DFT results

the gas-phase dissociation ZrCl3(O2CH) → ZrCl2(O2CH) + Cl by PBE0-D3(BJ)//ωB97X-D3(BJ) (remark: not checked against measurements) => dissociation energy at 0 K 4.65 eV
cleavage of the TiCl$_{2}$–H bond in gas-phase TiHCl$_{2}$ by PBE0-D3(BJ)//ωB97X-D3(BJ) (remark: not checked against measurements) => dissociation energy at 0 K 2.33 eV
gas-phase dissociation TiCl2(OEt) → TiCl(OEt) + Cl by CCSD(T)//ωB97X-D3(BJ) (remark: not checked against measurements) => dissociation energy at 0 K 4.82 eV
gas-phase dissociation MgH(OiPr) → Mg(OiPr) + H by ωB97M-V//ωB97X-D3(BJ) (remark: not checked against measurements) => dissociation energy at 0 K 3.07 eV
gas-phase dissociation SH(NMe2) → S(NMe2) + H by B2GP-PLYP-D3(BJ)//ωB97X-D3(BJ) (remark: not checked against measurements) => dissociation energy at 0 K 2.80 eV
cleavage of the TiCl–H bond in gas-phase TiHCl by PBE0-D3(BJ)//ωB97X-D3(BJ) (remark: not checked against measurements) => dissociation energy at 0 K 2.64 eV
gas-phase dissociation RuMeCl → RuMe + Cl by PBE0-D3(BJ)//ωB97X-D3(BJ) (remark: not checked against measurements; a ground state's spin is unsure) => dissociation energy at 0 K 3.70 eV
cleavage of the ZnF–I bond in gas-phase ZnFI by ωB97M-V//ωB97X-D3(BJ) (remark: not checked against measurements) => dissociation energy at 0 K 3.19 eV